According to r2SCAN+rVV10, the band of the Si-H stretch of SiH3 bonded to Si (mixed with the symmetric Si-H stretch of SiH2 bonded to Ge and Si; 3 modes per cell) at the reacting site after the step Si2H6(g) → Si2H5* + H* (at neighbouring atoms of two dimers in one row (bare Si and bare Ge)) on bare Si(001)-2×1 (2.4 nm² surface cell) (remark: the product may have lower forms) has a harmonic wave number of the lowest-energy mode in the band of 2168 cm^-1 and a maximum harmonic wavenumber among the band's modes of 2221 cm^-1.